According to vdW-DF2, LiGaSe2 (I-42d) (remark: doubtful: it includes the strain energy of another functional's geometry) has a heat of formation of -0.95 eV atom⁻¹.

According to r²SCAN+D3(BJ)-ATM, Li3Al2GaO6 (C2/m) has a heat of formation of -2.74 eV atom⁻¹.

At the DFT-PBEsol level, AlIn4As3Sb2 (Cm) shows a heat of formation of -0.16 eV atom⁻¹.

At the DFT-PBE level, GaAl5P5As (Cm) shows a heat of formation of -0.57 eV atom⁻¹.

At the r²SCAN+rVV10 level, an isolated sheet of NiBr2 (R-3m) (1 layer thick) shows a heat of formation of -0.85 eV atom⁻¹.

At the DFT-PBE level, ordered InAl1.5Ga1.5NAs3 (C2) shows a heat of formation of -0.30 eV atom⁻¹.

At the DFT-PBEsol level, ordered Hf0.5Zr0.5Ge0.5Si0.5O4 (Pm) shows a heat of formation of -2.80 eV atom⁻¹.

At the DFT-PBE level, RuCoNiAl3 (P3m1) shows a heat of formation of -0.65 eV atom⁻¹.

At the DFT-PBEsol level, ZrFePdSi2 (I-4m2) (remark: doubtful: it includes the strain energy of another functional's geometry) shows a heat of formation of -0.72 eV atom⁻¹.

At the DFT (LDA) level, CaPtGa (Pnma) (remark: doubtful: it includes the strain energy of another functional's geometry) shows a heat of formation of -0.92 eV atom⁻¹.

At the DFT (LDA) level, MoPBr (R3m) (remark: doubtful: it includes the strain energy of another functional's geometry) shows a heat of formation of -0.43 eV atom⁻¹.

At the DFT-PBEsol level, InAl2BP4 (P3m1) shows a heat of formation of -0.17 eV atom⁻¹.